{"compound": "monoclinic Y2Cu3Zn2", "space_group": "C2/m", "method": "DFT (r2SCAN)", "interband ε2 (3 eV)": 9.2, "interband ε2 (5 eV)": 5.5}
{"compound": "monoclinic Cs3NiBr5", "space_group": "C2/m", "method": "r²SCAN+U+rVV10", "theoretical band gap [eV]": 2.22}
{"compound": "tetragonal AgTe2Se3", "space_group": "I4/mmm", "method": "r²SCAN+rVV10", "mean Bader charge (Ag) [e]": 0.40, "mean Bader charge (Te) [e]": 0.34, "mean Bader charge (Se) [e]": -0.36}
{"compound": "C2H4AgN5O5", "space_group": "Cc", "method": "r²SCAN+rVV10", "bulk modulus [GPa]": 28}
{"compound": "Na2PuSbTe4", "space_group": "P2/m", "method": "r²SCAN+rVV10", "hole mass (along b) [m_e]": 0.19, "hole mass (at 11° from [10−1]) [m_e]": 3.3, "hole mass (at 11° from [101]) [m_e]": 7.6}
{"compound": "tetragonal SrPt2Ga2", "space_group": "I4/mmm", "method": "DFT (r2SCAN)", "electrons per atom (filled shells, Pt 5d)": 9.0, "band centre from the Fermi level (filled shells, Pt 5d) [eV]": -3.77, "electrons per atom (filled shells, Ga 4s)": 1.3, "band centre from the Fermi level (filled shells, Ga 4s) [eV]": -6.91, "electrons per atom (filled shells, Ga 4p)": 2.4, "band centre from the Fermi level (filled shells, Ga 4p) [eV]": -3.31}
{"compound": "monoclinic Na2Sc2VO6", "space_group": "C2/m", "method": "r²SCAN+U", "effective density of valence states at 300 K [per cm³]": 7e+20, "distance to the next valence band of its spin [eV]": 1.40, "distance to the valence top of the other spin [eV]": 1.42}
{"compound": "triclinic C16H10BrNO4", "space_group": "P-1", "method": "r²SCAN+rVV10", "electrons per atom (filled shells, N 2p)": 1.8, "band centre from the valence band top (filled shells, N 2p) [eV]": -8.00, "electrons per atom (filled shells, Br 4p)": 5.0, "band centre from the valence band top (filled shells, Br 4p) [eV]": -2.12}